First-principles data

Compound & Symmetry & System & Theory & Result \\
\hline
Ta2O5 & Cm & +1.5% uniaxial strain along [001] & MACE-MPA-0+D3(BJ) (machine-learned potential) & E$_{strain}$ 2.531 meV/atom; stress along the uniaxial loading direction (positive for tension) 4.188 GPa \\
Ga$_3$Al$_3$As$_2$Sb$_4$ & Cm & -0.8% biaxial strain in the (100) plane & PET-OMat-S (machine-learned potential) & E$_{strain}$ 1.161 meV/atom; average in-plane normal stress (+ tensile, − compressive) -0.860 GPa \\
Sc7InN8 & P2/m & -2.4% uniaxial strain along [001] & DFT (PBE) & E$_{strain}$ 7.932 meV/atom; stress along the uniaxial loading direction (positive for tension) -8.807 GPa \\
ordered In$_{0.5}$Ga$_{1.5}$O$_3$ & R3 & -1.2% biaxial strain in the (0001) plane & DFT (PBEsol) & E$_{strain}$ 4.231 meV/atom; average in-plane normal stress (+ tensile, − compressive) -5.180 GPa \\
CdZnSSe & Pmm2 & +1.6% biaxial strain in the (001) plane & Stillinger-Weber (force field) & E$_{strain}$ 4.079 meV/atom; average in-plane normal stress (+ tensile, − compressive) 1.702 GPa \\
ordered Cd$_{0.25}$Zn$_{0.75}$Te & P3m1 & +1.5% uniaxial strain along [0001], other dimensions held & SevenNet-l3i5 (machine-learned potential) & E$_{strain}$ 1.771 meV/atom; stress along the uniaxial loading direction (positive for tension) 1.191 GPa \\
hcp rhodium & - & +2.4% uniaxial strain along [11-20] & GFN1-xTB (tight binding) & E$_{strain}$ 3.817 meV/atom; stress along the uniaxial loading direction (positive for tension) 3.077 GPa \\
Mg3MnO4 & Pm-3m & -1% biaxial strain in the (001) plane & PET-OMat-S (machine-learned potential) & E$_{strain}$ 1.753 meV/atom; average in-plane normal stress (+ tensile, − compressive) -2.808 GPa \\
YSc2InN4 & R3m & +1.5% biaxial strain in the (0001) plane & PET-MAD-S 1.6 (machine-learned potential) & E$_{strain}$ 7.062 meV/atom; average in-plane normal stress (+ tensile, − compressive) 5.863 GPa \\
vanadium disulfide & - & 2D sheet, +0.8% biaxial strain in its plane & DFT (PBEsol) & E$_{strain}$ 1.148 meV/atom; mean normal membrane stress (tension positive) 0.879 N/m \\
zinc metasilicate & Imm2 & +2.4% uniaxial strain along [100], other dimensions held & SevenNet-l3i5+D3(BJ) (machine-learned potential) & E$_{strain}$ 6.110 meV/atom; stress along the uniaxial loading direction (positive for tension) 9.023 GPa \\
bismuth vanadium bromide (BiVBr$_6$) & - & 2D sheet, +3% uniaxial strain along a shortest lattice vector, other dimensions held & SevenNet-l3i5 (machine-learned potential) & E$_{strain}$ 2.072 meV/atom; uniaxial membrane stress (negative in compression) 0.419 N/m \\
manganese zinc sulfide (MnZnS$_2$) & Cm & +2% biaxial strain in the (010) plane, other dimensions held & PET-OMat-S (machine-learned potential) & E$_{strain}$ 7.494 meV/atom; average in-plane normal stress (+ tensile, − compressive) 2.719 GPa \\
ordered Hf$_{0.5}$Zr$_{0.5}$O$_2$ & P$\bar{4}$m2 & -2% uniaxial strain along [100] & PET-OMAD-S (machine-learned potential) & E$_{strain}$ 3.452 meV/atom; stress along the uniaxial loading direction (positive for tension) -5.073 GPa \\
Ga$_6$AlP$_2$As$_5$ & Cm & +1% uniaxial strain along [100], other dimensions held & DFT (PBE) & E$_{strain}$ 0.673 meV/atom; stress along the uniaxial loading direction (positive for tension) 1.094 GPa \\
hafnium zirconium titanium oxide (Hf$_2$ZrTiO$_8$) & P2 & +1.6% uniaxial strain along [001] & DFT (PBEsol) & E$_{strain}$ 0.898 meV/atom; stress along the uniaxial loading direction (positive for tension) 1.368 GPa \\
indium gallium oxide (InGaO$_3$) & Cm & -1.6% uniaxial strain along [001] & CHGNet 0.3.0 (machine-learned potential) & E$_{strain}$ 0.785 meV/atom; stress along the uniaxial loading direction (positive for tension) -1.180 GPa \\
VW$_3$Ge$_2$Si$_6$ & Cm & +2% biaxial strain in the (100) plane & PET-OMat-S (machine-learned potential) & E$_{strain}$ 13.90 meV/atom; average in-plane normal stress (+ tensile, − compressive) 7.742 GPa \\
ordered NbAs$_{0.5}$P$_{0.5}$ & Imm2 & +1% biaxial strain in the (001) plane & PET-OMAD-S (machine-learned potential) & E$_{strain}$ 2.959 meV/atom; average in-plane normal stress (+ tensile, − compressive) 2.893 GPa \\
WMo & Imma & +2.4% uniaxial strain along [010] & PET-MAD-S 1.6 (machine-learned potential) & E$_{strain}$ 7.593 meV/atom; stress along the uniaxial loading direction (positive for tension) 6.413 GPa \\
ordered Ge$_{0.5}$Si$_{0.5}$O$_2$ & Cmmm & +2% uniaxial strain along [100] & rigid-ion Morse (force field) & E$_{strain}$ 3.621 meV/atom; stress along the uniaxial loading direction (positive for tension) 6.364 GPa \\
CuPt-ordered Ga$_{0.5}$Al$_{0.5}$As & - & +1.2% uniaxial strain along [0001] & DFT (PBEsol) & E$_{strain}$ 1.257 meV/atom; stress along the uniaxial loading direction (positive for tension) 1.494 GPa \\
Li$_2$AgAuPd$_2$O$_4$ & Pmm2 & +1% biaxial strain in the (100) plane & PET-OMat-S (machine-learned potential) & E$_{strain}$ 0.980 meV/atom; average in-plane normal stress (+ tensile, − compressive) 1.233 GPa \\
wurtzite aluminum antimonide & - & -1.5% biaxial strain in the (0001) plane & PBE+D3(BJ) & E$_{strain}$ 5.118 meV/atom; average in-plane normal stress (+ tensile, − compressive) -1.911 GPa \\